First-principles data

Crystal	Symmetry	Theory	ER of the wire-grid polarizer (WGP) at 193 nm [dB]	Transmittance of the wire-grid polariser at a wavelength of 193 nm [%]
FePdP	P4/nmm	Meep, on r2SCAN	25.2	28